We ran RPBE + transition-state theory with r2SCAN vibrations on Pd2Si (P-62m, hexagonal) (exactly stoichiometric) (remark: the same calculation in r2SCAN missed its lab check on diffusion in compounds; the vibrations may not be converged with the k-points; the crystal distorts easily, so it may depend on the cell; may be far off, as the crystal is nearly unstable; a lower path may exist) and found that its log10 of the mass-transport (not tracer) diffusion coefficient of whole formula units in cm²/s at 100 °C along the c axis is -25.1, its log10 of the mass-transport (not tracer) diffusion coefficient of whole formula units in cm²/s at 300 °C along the c axis is -17.7 and its log10 of the mass-transport (not tracer) diffusion coefficient of whole formula units in cm²/s at 400 °C along the c axis is -15.7.